Calculations on a Si atom (bonded to 3 O at 1.60 to 1.62 Å and 1 N at 1.86 Å; 2.4 Å from the defect's centre; 2.6 Å into the amorphous SiO2 from the interface at the Si face (0001) of 4H-SiC) at interstitial H (charge +1; 1.4 Å into the amorphous SiO2 from the interface at the Si face (0001) of 4H-SiC) in a stack of nitrided SiO2 on the polar faces of 4H-SiC with HSE06 (remark: one small model of the interface) yield an IAO partial charge on Si in the ground state of 1.75 e.